Computed values

| compound | system | theory | remark | mean length of the bonds involved in the stretch [Å] |
|---|---|---|---|---|
| α-cristobalite SiO2(101) with 4.9 single silanols per nm² | band of the C-C stretch of CH3 bonded to C (one mode per cell) at the reacting site after the step O-MoCl4* + BEt3 → O-MoEtCl3* + BEt2Cl (earlier: MoCl5 binds at O-H and loses Cl as HCl), 1.6 nm² cell | rev-vdW-DF2 | the product may have lower forms | 1.529 |